1. β-Si3N4(0001) with 6.0 Si-H and 6.0 NH per nm², surface Si atom (bonded to 3 N, and to O of the adsorbate; 0.1 Å below the adsorbate-free surface's top heavy atom) beside reacted O3 (split into OH (with H from the slab, on Si), O (on Si) and O (on N)), 0.67 nm⁻² coverage: r2SCAN+rVV10 (remark: other products may be lower) shortest Si–N bond length 1.71 Å, Si-N bond length (max) 1.80 Å, r(Si_surf–O_ads) 1.62 Å